CsKBrI (space group R3m) was studied in PBEsol+SOC, where its conduction-band effective mass equals 0.35 m₀. Ca2CdZnTe4 (space group I-4) was studied in DFT (r2SCAN), where its conduction-band effective mass equals 0.27 m₀.